- K<sub>4</sub>PdAs<sub>2</sub> (0001) surface [No. 166], t<sub>film</sub> = 9.2 Å: HSE (remark: doubtful: it includes the strain energy of another functional's geometry) surface energy γ 0.1 J m⁻²
- VMn2Ga [Fm-3m], (110) surface, 6.1 Å film: GGA-PBEsol (remark: doubtful) surface energy γ 2.5 J m⁻²